(100) LiF, ligand transfer F* + B(NMe2)3 → NMe2* + BF(NMe2)2, which hands NMe2 to a top Li atom (originally bonded to 5 F), 1.18 nm² cell by r2SCAN+rVV10 (remark: a surface atom is also pulled from its site; the product has a lower form) -> length of the new N-Li bond in the product 1.90 Å